RuMo2B2 in #58, r2SCAN structure, axes c < a < b
functional: DFT-r2SCAN
ρ₀λ product along a (constant mean free path approximation): 20.8 ×10⁻¹⁶ Ω m²
(ρ₀λ)_b, constant mean free path: 11.6 ×10⁻¹⁶ Ω m²
ρλ along the c axis at constant λ: 8.95 ×10⁻¹⁶ Ω m²
resistivity × mean free path (constant MFP, based on direction-averaged conductivity): 12.2 ×10⁻¹⁶ Ω m²

V2La3N6 in #139, r2SCAN structure
functional: r²SCAN + SOC
ρ₀λ product along a (constant mean free path approximation): 22.1 ×10⁻¹⁶ Ω m²
ρλ along the c axis at constant λ: 216 ×10⁻¹⁶ Ω m²
resistivity × mean free path (constant MFP, based on direction-averaged conductivity): 31.6 ×10⁻¹⁶ Ω m²

Ir2Si in #62, r2SCAN structure, axes b < a < c
functional: DFT-PBEsol
ρ₀λ product along a (constant mean free path approximation): 15.4 ×10⁻¹⁶ Ω m²
(ρ₀λ)_b, constant mean free path: 15.8 ×10⁻¹⁶ Ω m²
ρλ along the c axis at constant λ: 21.3 ×10⁻¹⁶ Ω m²
resistivity × mean free path (constant MFP, based on direction-averaged conductivity): 17.1 ×10⁻¹⁶ Ω m²

Ga2Ir in #63, r2SCAN structure, axes a < c < b
functional: LAK
ρ₀λ product along a (constant mean free path approximation): 9.52 ×10⁻¹⁶ Ω m²
(ρ₀λ)_b, constant mean free path: 62.0 ×10⁻¹⁶ Ω m²
ρλ along the c axis at constant λ: 55.2 ×10⁻¹⁶ Ω m²
resistivity × mean free path (constant MFP, based on direction-averaged conductivity): 21.5 ×10⁻¹⁶ Ω m²

Rh2CaB2 in #70, r2SCAN structure, axes a < b < c
functional: DFT-r2SCAN
ρ₀λ product along a (constant mean free path approximation): 34.7 ×10⁻¹⁶ Ω m²
(ρ₀λ)_b, constant mean free path: 32.9 ×10⁻¹⁶ Ω m²
ρλ along the c axis at constant λ: 63.5 ×10⁻¹⁶ Ω m²
resistivity × mean free path (constant MFP, based on direction-averaged conductivity): 40.1 ×10⁻¹⁶ Ω m²

NiCaGe in #129, r2SCAN structure
functional: DFT-HSE06
ρ₀λ product along a (constant mean free path approximation): 9.20 ×10⁻¹⁶ Ω m²
ρλ along the c axis at constant λ: 27.7 ×10⁻¹⁶ Ω m²
resistivity × mean free path (constant MFP, based on direction-averaged conductivity): 11.8 ×10⁻¹⁶ Ω m²

InNiY in #189, r2SCAN structure
functional: DFT-r2SCAN
ρ₀λ product along a (constant mean free path approximation): 18.6 ×10⁻¹⁶ Ω m²
ρλ along the c axis at constant λ: 9.15 ×10⁻¹⁶ Ω m²
resistivity × mean free path (constant MFP, based on direction-averaged conductivity): 13.8 ×10⁻¹⁶ Ω m²

PtBi2 in Pbca, r2SCAN structure, axes a < b < c
functional: DFT-r2SCAN
remark: without dispersion, so weakly bound layers or chains may lie too far apart
ρ₀λ product along a (constant mean free path approximation): 43.7 ×10⁻¹⁶ Ω m²
(ρ₀λ)_b, constant mean free path: 40.5 ×10⁻¹⁶ Ω m²
ρλ along the c axis at constant λ: 38.1 ×10⁻¹⁶ Ω m²
resistivity × mean free path (constant MFP, based on direction-averaged conductivity): 40.6 ×10⁻¹⁶ Ω m²